Computed values

compound, system, theory, remark, quadrupole coupling C_Q of ¹⁷O [MHz]
amorphous InGaZnO4 (cooled at 270 K/ps), "O atom (bonded to 1 In and 2 Zn; 2.87 Å from the defect) at an O vacancy (charge +2; the missing O was bonded to 1 In, 1 Ga and 1 Zn; nearest metals Zn at 2.1 Å, In at 2.5 Å, Ga at 3.0 Å, Ga at 3.1 Å and Ga at 3.5 Å)", HSE06 on r2SCAN geometries, such values missed their lab check; a learned potential made the glass, -2.73